Calculated properties

InNaSe$_2$ [R$\bar{3}$m] | DD-RSH-CAM with spin-orbit coupling | calculated band gap: 2.3 eV
Li$_8$Sr [P4/nnc] | r2SCAN meta-GGA | calculated band gap: 0.0 eV